PbSnTe₂ in #160, uniaxially strained by -2.4% along [11̄00] by r2SCAN meta-GGA -> average volume per atom 35.1 Å^3/atom
Ta₄W₅ in #164 by MACE-MPA-0 (machine-learned potential) -> lowest optical phonon frequency at Γ (imaginary shown as negative) 101.0 cm⁻¹
GaAl₂P₂As in #156 by r2SCAN meta-GGA -> heat of formation -0.63 eV atom⁻¹
TiNbMo₂O₆ in #146 by DFT (PBEsol) (remark: doubtful) -> average volume per atom 10.6 Å^3/atom
L10 CoPt in #123 by PBEsol+DMFT -> highest long-lived on-site d-electron moment in the paramagnetic (PM) phase 1.407 μ_B, maximum equal-time d-shell moment 1.850 μ_B, m*/m_band 3.273
ordered Cd₀.₅Zn₀.₅Te in #156, in the PbZnTe₂ lattice by r2SCAN meta-GGA -> calculated E_g 0.00 eV
Sc₂InAlN₄ in #6, +2% strain along [010], no Poisson relaxation by DFT (PBEsol) (remark: without LO-TO splitting) -> highest phonon wavenumber at q = 0 (without LO–TO splitting) 647 cm⁻¹
Ga₂Al₂NP₃ in #5 by GFN1-xTB (tight binding) -> bulk modulus B_0 73 GPa
TaNiSi in #216 by DFT (PBEsol) -> average volume per atom 14.7 Å^3/atom
SrMgCu2Ge2 in P-3m1, on the lattice of SrMgZn2Ge2 by HSE06 hybrid DFT -> density of electronic states g(E) within roughly 0.2 eV on either side of the Fermi level 0.431 states/eV per atom
B₅P₂AsBi₂ in #5 by DFT (PBEsol) (remark: doubtful) -> CBM effective mass 0.28 m₀
IO₂F in #9, (010) plane strained biaxially by +1% by PET-OMat-S+D3(BJ) (machine-learned potential) -> lowest optical phonon frequency at Γ (imaginary shown as negative) 82.10 cm⁻¹
V4Ni in C2/m, -3% biaxial strain in the (001) plane by r2SCAN meta-GGA -> a 11.63 Å, unit-cell parameter b 4.153 Å, lattice constant c 2.581 Å, calculated density 7.034 g/cc, average nearest-neighbor distance 2.416 Å, minimum first-shell coordination distance d_min of Ni 2.488 Å
Ba4AsCl5 in Immm by mTASK (remark: doubtful) -> reciprocal of the direction-averaged inverse hole effective mass 3.321 m₀
InGa₃NAs₃ in #6, (010) plane strained biaxially by +2% by SevenNet-0 (machine-learned potential) -> energy relative to the unstrained structure 4.382 meV/atom, direction-averaged in-plane stress σ_ip (positive for tension) 1.575 GPa
Hf2CrN3 in Immm, +1.5% biaxial strain in the (001) plane, other dimensions held by r2SCAN meta-GGA -> density of electronic states g(E) within roughly 0.2 eV on either side of the Fermi level 0.253 states/eV per atom, DOS spin polarization near E_F -5.17 %, largest on-site spin moment 2.780 μ_B, direction-averaged in-plane stress σ_ip (positive for tension) 8.295 GPa
Rb₂InBiBr₄Cl₂ in #1 by CAM-B3LYP -> calculated E_g 5.18 eV
CoNi₇ in #225 by TM -> magnetization M 0.77 Bohr magnetons per atom
ZnIn₂GeO₆ in #164 by rVV10 -> C44 5.88 GPa, Voigt-Reuss-Hill Poisson ratio ν_VRH 0.430
Ca₂Pt₂Cd in #71 by r2SCAN meta-GGA -> density of electronic states g(E) within roughly 0.2 eV on either side of the Fermi level 0.398 states/eV per atom, Drude plasma energy ħω_p averaged over directions 5.091 eV, directionally averaged resistivity–mean free path product 14.58 10⁻¹⁶ Ω m²
HfPbGe₂O₈ in #10 by DFT (PBEsol) -> average volume per atom 11.3 Å^3/atom
ZrNiAuAl in #164 by HSE06 hybrid DFT (remark: without LO-TO splitting) -> highest phonon wavenumber at q = 0 (without LO–TO splitting) 324 cm⁻¹
InGa₂B₂As₅ in #160, 3 GPa by r2SCAN meta-GGA -> average volume per atom 19.4 Å^3/atom
Ti₂TaNbN₄ in #156 by DFT (PBEsol) -> lowest optical phonon frequency at Γ (imaginary shown as negative) 65.71 cm⁻¹